crystal, space group, system, functional, result
epsilon-Au₃In, -, under 9 GPa, r2SCAN, lowest optical phonon at the zone centre (negative if imaginary) 51.54 cm⁻¹
Mo₂WRu₃Ni₆, No. 12, "(001) biaxial strain, ε_∥ = -3.6%, ε_⊥ = 0", PBEsol, lowest optical phonon at the zone centre (negative if imaginary) 97.82 cm⁻¹
CsBiS₂, No. 166, -, r2SCAN, lowest optical phonon at the zone centre (negative if imaginary) 36.94 cm⁻¹
W₂NbIr, No. 40, -, PET-OMAD-S (machine-learned potential), lowest optical phonon at the zone centre (negative if imaginary) 83.82 cm⁻¹
Cs₂MoO₂S₂, No. 15, -, r2SCAN, lowest optical phonon at the zone centre (negative if imaginary) 26.43 cm⁻¹; mean electronic relative permittivity 3.188; long-wavelength refractive index (mean over directions) 1.786
Ni₄BC, No. 123, using the Ag₄BC cell parameters, PET-OMat-S (machine-learned potential), lowest optical phonon at the zone centre (negative if imaginary) -283.0 cm⁻¹
TiNbN2, Pmm2, -, PBEsol, lowest optical phonon at the zone centre (negative if imaginary) 223.1 cm⁻¹; electron-phonon coupling constant λ 0.391; electrons' mean free path at 300 K 4.639 nm
CaMgZn2Al, I-4m2, -, PBEsol, lowest optical phonon at the zone centre (negative if imaginary) 104.0 cm⁻¹; resistivity from phonons at 300 K (in the basal plane) 10.81 μΩ cm; resistivity from phonons at 300 K (along c) 9.414 μΩ cm; electron-phonon coupling constant λ 0.364; electrons' mean free path at 300 K 10.35 nm